Simulation summary

At the r2SCAN+rVV10 level, the band of the bend of NH bonded to two Si (mixed with the Si-N stretch of NH2 bonded to Si; the 3rd highest in wavenumber of 4 such; one mode per cell) at the reacting site after the step N-HfCl3* + NH3 → N-HfCl2(NH2)* + HCl (earlier: HfCl4 binds at N-H and loses Cl as HCl) on β-Si₃N₄(0001) functionalized with NH₂ at 6.0/nm² and NH at 6.0/nm² (1.5 nm² cell) (remark: such values missed their lab check in r2SCAN+rVV10; the product may have lower forms) shows a harmonic frequency of 828 cm⁻¹.
According to LAK on r2SCAN geometries, a Ga atom (bonded to 4 O; 3.19 Å from the defect) at interstitial H (charge -1; as H on metal; nearest metals Ga at 1.6 Å, Ga at 2.1 Å, Zn at 2.9 Å, Ga at 3.2 Å and Ga at 3.2 Å) in amorphous In-Ga-Zn oxide (In:Ga:Zn = 2:1:2) (remark: such values missed their lab check; a learned potential made the glass; usually not the lowest form at this charge; the sign means little, as η is near 1) has a gallium-71 quadrupolar coupling C_Q of 9.6 MHz.
According to RPBE, RuSi [Pm3̄m, #221] (in tension along [100], other stresses relaxed) (remark: past the first instability in r2SCAN) has a true tensile stress σ at ε = 8.8% of 25.2 GPa, a true tensile stress σ at ε = 10% of 25.4 GPa and a true tensile stress σ at ε = 12.5% of 24.7 GPa.
According to transition-state theory on r2SCAN+rVV10, the reaction C2H2N3* + H2 → triazole + H* at a full inhibitor layer of 1,2,4-triazole (bound by triazole + OH* → C2H2N3* + H2O; 2.7 per nm²) on amorphous Al2O3 with 7.2 OH per nm² (1.11 nm² cell, gas at 10 Pa) (remark: this method missed its lab check on layers' densities and losses; one patch of a glass that a learned potential made; the slab has a lower form) has an Arrhenius activation energy at 250 °C, relative to the adsorbed state of 2.67 eV, a base-10 logarithm of the Arrhenius A factor for reaction from the adsorbed precursor state in s⁻¹ at 250 °C of 11.9, a decadic logarithm of the rate coefficient in s⁻¹ for reaction out of the adsorbed state at 250 °C of -13.8, a log k_b (base 10, backward reaction, s⁻¹) at 250 °C of 6.8, an Arrhenius activation energy for desorption of the gaseous product at 250 °C of 0.90 eV and a log10 of the pre-exponential of the product desorption step in s⁻¹ at 250 °C of 18.2.
At the LDA on r2SCAN+rVV10 geometries level, a free-standing (112) film of 8 cation layers cut from tetragonal (P42/nmc) HfO2 (indexed on a 3.6 × 3.6 × 5.2 Å cell, at +3% biaxial strain, bare) (remark: not checked against measurements) shows an excess energy of the equally strained parent bulk over the zero-strain bulk monoclinic polymorph (P21/c) of 187.4 meV per cation.
According to r2SCAN-D4/SMD//B3LYP-D4, the aqueous cleavage of the Si-Cl bond of SiCl2(OH)-Cl by water (helped by HF) (3 further explicit waters, etchant at 1 mol/L, associative path) (remark: this method missed its lab check) has a Gibbs free energy change from the separated reactants to the product complex at 25 °C of -28.4 kJ mol⁻¹.
According to RPBE//r2SCAN+rVV10, the reaction Hf(CH3)3* + F* + CH4(g) → Hf(CH3)4* + HF(g) at a top Hf atom (originally bonded to 6 F) on amorphous HfOF₂ (1.39 nm² cell) (remark: not checked against measurements; one site of one small amorphous model) has a ligand-uptake reaction energy of 3.00 eV.
According to rev-vdW-DF2, an adlayer of CN on W(110) (1.14 nm² cell) (remark: a forced packing, past saturation) has a ΔE_f per adsorbate at θ = 7.9 nm⁻² (ref. CH₄(g), NH₃(g), H₂(g)) of 1.06 eV.
According to rev-vdW-DF2, substitutional vanadium (V_W) in free-standing ML 2H-WSe₂ at 4% tensile biaxial strain (remark: such values missed their lab check) has a (−1/0) charge transition level above the VBM of 0.49 eV, a (−1/0) charge transition level below the CBM of 0.61 eV and an ε(0/-1) − E_vac of -4.94 eV.
According to HSE06 on r2SCAN geometries, the γ-line for a rigid shift of 1/2[11̄0] on the (111) plane of SiC [F4̄3m, #216] (in the shuffle set) (remark: not checked against measurements) has a γ_usf with in-plane atomic positions held fixed and relaxation along the plane normal of 4226 mJ/m².
At the r2SCAN+rVV10 level, NH on Ru(0001)-(1×1)-H with H in fcc hollow sites (coverage 0.99 per nm², intact) (remark: at best metastable, as a reacted form is lower in r2SCAN+rVV10; a bond of the surface opens) shows a net Bader charge of the adsorbate of -0.60 e, a ΔWF on adsorption of -0.38 eV and an absolute value of the Hirshfeld magnetic moment on the adsorbate of 0.00 μB.
At the HSE06 level, magnesium at the gallium position adjacent to an oxygen vacancy (Mg_{Ga}–V_{O}) in β-Ga₂O₃ (charge 0, spin 1/2, on the O site with 3 Ga at a mean 1.91 Å and the Ga site with 6 O at a mean 2.00 Å, about C1 symmetry, nucleus: Mg with 5 O at 1.96 to 2.11 Å, part of the defect, 3.45 Å from the atom with the most spin) (remark: this charge is never the stable one; the isotropic part lacks core polarization) shows a ²⁵Mg principal hyperfine coupling constant of smallest magnitude of -2.41 MHz, a ²⁵Mg HFC principal component A_ii (middle in magnitude) of -2.43 MHz and a ²⁵Mg HFC principal component A_ii (largest in magnitude) of -3.95 MHz.
At the DD-PBE0 on HSE06 geometries level, magnesium at the hafnium position (Mg_{Hf}) in ordered Hf₀.₅Zr₀.₅O₂ [Pc, #7] (polar orthorhombic phase, Hf and Zr in alternate (001) planes, charge -1, spin 1/2, about C1 symmetry, nucleus: Mg with 6 O at 2.10 to 2.21 Å, part of the defect, 2.11 Å from the atom with the most spin) (remark: the isotropic part lacks core polarization) shows an isotropic hyperfine constant a(²⁵Mg) of 2.63 MHz and a b(²⁵Mg) = (A∥ − a)/2 of -0.25 MHz.
According to r2SCAN, indium at a substitutional site adjacent to nitrogen at a substitutional site (In_{Si}–N_{Si}) in Si (charge 0, C3v symmetry, local vibrational mode: the only one, 2-fold degenerate) has a fractional contribution of the defect's nitrogen atom to the kinetic energy of the mode of 0.74, a kinetic energy fraction of the mode localized on the larger contributor of the 2 Si neighbors at 1.91 Å from the defect N of 0.07, a lesser of the fractional contributions to the mode kinetic energy from the 2 Si neighbours 1.91 Å away from the N of the defect of 0.07 and a squared amplitude of the normalized mass-weighted eigenvector on a Si atom 1.92 Å from the defect N of 0.07.
According to r2SCAN+rVV10, monoclinic (P21/c) Hf0.5Zr0.5O2 (clamped to the polar phase's (111) plane at +1% biaxial strain, in its own lowest orientation, one quasi-random Hf16Zr16O64 cell) has a ⟨Z*⟩ of Hf of 5.21 e, a ⟨Z*⟩ of Zr of 5.28 e and a ⟨Z*⟩ of O of -2.62 e.
At the RPBE//r2SCAN+rVV10 level, the reaction HCl(g) → Cl(surface) + 1/2 H2(g) on Cl-adsorbed Al(111) (θ = 1.2 Cl/nm², initially adsorbate-free surface) (0.83 nm² cell) (remark: r2SCAN+rVV10 missed its lab check) shows a mean energy change of the reaction on going from zero to this coverage of -0.97 eV.
According to r2SCAN+rVV10, tetragonal (P42/nmc) Hf0.5Zr0.5O2 with Ca on 3.12% of the cation sites and compensating vacancies on 1.56% of the O sites (stress-free, one quasi-random Zr16Hf15CaO63 cell) has an average QTAIM atomic charge of Ca of 1.58 e, an average QTAIM atomic charge of Hf of 2.73 e, an average QTAIM atomic charge of Zr of 2.70 e and an average QTAIM atomic charge of O of -1.36 e.
According to r2SCAN on r2SCAN+rVV10 geometries, reacted CF2 (inserted into a surface Ge-Si bond) on Si0.5Ge0.5(100)-(2×1), with one H on each dimer atom (coverage 0.82 per nm²) (remark: one random arrangement of the alloy; other products may be lower) has a ΔVL on adsorption with respect to the adsorbate-free substrate of 0.33 eV.
According to HSE06, a Si dangling bond (backed by three O) near the interface of SiO2 on Si(001) (model 4) (3.3 Å into the amorphous SiO2 from interface 1) (remark: one site in one model; one charge is only metastable; this method missed its lab check) has a 0/-1 CTL with respect to the VBM of Si of 2.10 eV, a trap depth below the Si conduction band, 0/-1 transition of -0.97 eV, an E(0/-1) − E_V, with E_V of amorphous SiO₂ of 5.57 eV and a trap depth below the conduction band of amorphous SiO₂, 0/-1 transition of 1.90 eV.
At the rev-vdW-DF2 level, H2 adsorbed on Al/Ni-terminated NiAl(110) precovered with 7.5 Al(CH3) per nm² (0.94 nm² cell) shows a H-H bond length of the adsorbed species of 0.75 angstrom.
At the rev-vdW-DF2 level, a 2-atom Mo cluster on bare GaAs(110) (lowest form found, including any reaction with the surface) (remark: the same calculation in r2SCAN+rVV10 missed its lab check; it reacts with the surface, and a lower structure may well be missing) shows an E_b = [n E_adatom/slab − E_cluster/slab − (n − 1) E_slab]/n of 0.95 eV, a per-atom energy with the bulk metal as zero of 2.39 eV and a per-atom atomisation energy of the adsorbed cluster into gas-phase atoms, leaving the clean slab of 4.37 eV.
According to scalar-relativistic r2SCAN, a homonuclear pair of neutral thallium atoms in isolation (lowest electronic state found, relative to the separate atoms) (remark: not checked against measurements; lacks spin-orbit coupling, which matters here) has a pair interaction energy at an interatomic distance of 1.2 Å of 176.9 eV, a pair interaction energy at an interatomic distance of 1.3 Å of 116.4 eV, a pair interaction energy at an interatomic distance of 1.4 Å of 75.99 eV, a pair interaction energy at an interatomic distance of 1.5 Å of 49.46 eV, a pair interaction energy at an interatomic distance of 1.6 Å of 32.10 eV and a pair interaction energy at an interatomic distance of 1.8 Å of 13.15 eV.
According to LDA on r2SCAN+rVV10 geometries, La in place of Hf paired with a vacancy of O at the 180° domain wall on (100) in polar orthorhombic (Pca21) Hf0.5Zr0.5O2 (with the tetragonal pattern reversed and the polar layers in register, cations ordered in planes that alternate along c, charge +1, defect at (0, 0, 0) and (0.25, -0.25, -0.25) of the non-polar parent's cell, 3-fold O site, one defect per 51 Å² of wall, wall moving with oxygen crossing the cation plane) (remark: not checked against measurements) has a pristine-wall migration barrier for the same area of wall of 0.138 eV.
According to r2SCAN+rVV10, an N atom (in N2; bonded to N, and to 3 Mo of the surface; one of 2 alike) of reacted N2O (split into N2 (on Mo) and O (on Mo)) on adsorbate-free Mo(110) (coverage 0.89 per nm²) (remark: other products may be lower) has a N-N bond distance of 1.31 angstrom, a shortest N–Mo_surf bond distance of 2.10 angstrom, a N-Mo bond length to surface (max) of 2.22 angstrom and a height relative to the topmost heavy atom of the surface before adsorption of 1.4 angstrom.